Computed values

We ran optB86b-vdW on r2SCAN geometries on dissolved Mo in Ta2C in P-3m1 (rich limits set by the pure elements or spontaneous vacancies, ignoring other compounds) (remark: the same calculation in r2SCAN missed its lab check) and found that its activation energy for Ta-vacancy-mediated diffusion at equilibrium under Ta-rich conditions, referenced to the most stable site is 8.53 eV and its C-rich equilibrium activation enthalpy of diffusion via V_Ta, with its most stable site as the zero of energy is 7.54 eV.
We ran RPBE on r2SCAN geometries on dissolved Ru in TaN in P-6m2 (rich limits set by the pure elements or spontaneous vacancies, ignoring other compounds) (remark: the same calculation in r2SCAN missed its lab check) and found that its activation energy for Ta-vacancy-mediated diffusion at equilibrium under Ta-rich conditions, referenced to the most stable site is 5.32 eV and its N-rich equilibrium activation enthalpy of diffusion via V_Ta, with its most stable site as the zero of energy is 3.43 eV.